Computed values

| Compound | Space group | Method | N(E) within ~0.2 eV of EF [states/eV per atom] | Spin polarisation of the electronic states near the Fermi level [%] | Maximum spin magnetic moment on a single atom [μB] |
|---|---|---|---|---|---|
| Co7Al | Fm-3m, #225 | r2SCAN | 0.671 | -61.85 | 1.874 |